Task: estimate the r2SCAN result for anion-substituted wurtzite Al0.67Sc0.33N with 4.17 C and 4.17 O atoms per 100 anion sites (stress-free, one quasi-random Al32Sc16C2N44O2 cell) (remark: not checked against measurements).
Answer: a 3.277 Å and c 4.976 Å

Task: estimate the ωB97M-V/SMD//B3LYP-D4 with no outer waters result for [AsCl3](aq) (trigonal pyramidal, singlet).
Answer: E(HOMO) -10.482 eV, LUMO level (possibly a diffuse orbital) 0.091 eV, ΔG_solv (implicit solvent) -26.7 kJ mol⁻¹ and electric dipole moment 3.59 D

Task: estimate the r2SCAN ΔSCF on r2SCAN+rVV10 geometries result for a C atom (in C12H14Hf; bonded to H, 2 C and Hf; one of 8 alike) of the adsorbed product of the step O-Hf(MeCp)2(OMe)* + H → O-Hf(MeCp)2* + MeOH (earlier: Hf(MeCp)2Me(OMe) binds at O-H and loses Me as CH4) on α-cristobalite SiO2(101) with 4.9 single silanols per nm² (coverage 0.61 per nm²) (remark: its lab check passed, but had no case like this; the product may have lower forms).
Answer: C 1s XPS peak position on a binding-energy scale zeroed at the adsorbate-free surface's vacuum level and calibrated with one measured line 289.62 eV

Task: estimate the harmonic transition-state theory on r2SCAN+rVV10//rev-vdW-DF2 result for CH2CH* + O* -> C2H2* + OH* on Rh (111) (remark: the same calculation in rev-vdW-DF2 missed its lab check on barriers; a lower path, on which other bonds change too, may exist; the slab's lower magnetic state isn't used).
Answer: log10(k_f/s⁻¹) at 200 °C, per site at unit coverages 1.1, log10(k_f/s⁻¹) at 300 °C, per site at unit coverages 3.2, log10(k_f/s⁻¹) at 400 °C, per site at unit coverages 4.7 and log10 k_b (s⁻¹ per site, unit coverages) at 300 °C 1.4

Task: estimate the PBEsol result for polar o-HfO2 with 9.38% of the cations replaced by Zn and 4.69% of the O sites left vacant as compensation (stress-free, one quasi-random Hf29Zn3O61 cell, single domain, axis 1 the long one and 3 along the polarization as counted from fluorite) (remark: not checked against measurements).
Answer: piezoelectric modulus e33 -0.93 C/m2, piezoelectric modulus e31 -0.34 C/m2, piezoelectric modulus e32 -0.95 C/m2, piezoelectric modulus e15 0.16 C/m2 and piezoelectric modulus e24 0.78 C/m2

Task: estimate the PBEsol result for the band of the symmetric Si-C stretch of CH3 bonded to Si (one mode per cell) at the reacting site after the step SiMe3Cl → SiMe3* + Cl* on p(2×2) buckled-dimer reconstruction of clean Si(100) (1.2 nm² cell) (remark: the product may have lower forms).
Answer: harmonic normal-mode frequency 608 cm^-1

Task: estimate the r2SCAN result for a Cl-for-O substitution neighboring a C-for-Al substitution (Cl_{O}–C_{Al}) in α-Al2O3 (charge +2, atom: C with 3 O at 1.29 to 1.30 Å, part of the defect).
Answer: C Bader charge q (ground state) 2.31 e

Task: estimate the HSE06 result for a H interstitial defect (H_{i}) in zinc blende ZnS (in its lowest form at each charge) (remark: not checked against measurements).
Answer: min eig(P_ij), elastic dipole tensor, q = +1, E_F − E_VBM = 0 (positive for expansion) 5.7 eV, middle of the three eigenvalues of the elastic dipole P, charge state q = +1, Fermi level pinned at the VBM, P > 0 for expansion 5.7 eV and largest principal value of the elastic dipole tensor in charge state +1 with the Fermi level at the VBM (positive for lattice expansion) 8.7 eV